First-principles data

O(2×2)/Ru(0001) surface with hcp-site O at 1/4 ML coverage, Cl atom (bonded to 3 Ru of the surface) of the adsorbed product of the step TiCl4 → TiCl3* + Cl*, coverage 0.99 per nm² by r2SCAN+rVV10 (remark: the product may have lower forms) → closest Cl–Ru contact distance to the surface 2.43 angstrom, maximum Cl–Ru bond distance to the substrate 2.53 angstrom, height relative to the topmost heavy atom of the surface before adsorption 0.8 angstrom